DFT results

BPSG with an atomic ratio B:P:Si = 3:2:14 (modeled as Si₂₈B₆P₄O₇₅), reaction Si-O + CH3OH → Si-OCH3 + H-O of one molecule with one Si-O bond, at one 1.64 Å bond picked for a low product, with the attacked Si bonded to 4 O, and the leaving O to 1 P and 1 Si at an angle of 137° to the bond, in the product by r2SCAN+rVV10 (remark: the glass is a bond-switching model) → distance between the attacked Si and the leaving O 3.65 Å, r(Si_attacked–O_molecule) 1.63 Å, d(O_molecule–H_transferred) 1.53 Å, distance between the leaving-group oxygen and the transferring hydrogen 1.00 Å